Simulation summary

cyclo[CCH₂CH₂CHCHCH₂CH₂CH] on N-precovered Ir(111) (3.7 N per nm²), 1.61 nm² cell / r2SCAN+rVV10//rev-vdW-DF2 (remark: the same calculation in rev-vdW-DF2 missed its lab check on clean surfaces; the clean surface's cell may differ in width) / adsorption energy penalty vs. the clean surface (positive = weaker binding) 0.33 eV
COOH on (CH₃)₃CN/Mo(321) at a precoverage of 3.0 (CH₃)₃CN/nm², 1.67 nm² cell / optB88-vdW//rev-vdW-DF2 (remark: the same calculation in rev-vdW-DF2 missed its lab check on clean surfaces; the layer rearranges into a lower form than its reference; the search may have missed a lower arrangement of the layer; the clean surface's cell may differ in width) / adsorption energy penalty vs. the clean surface (positive = weaker binding) 0.28 eV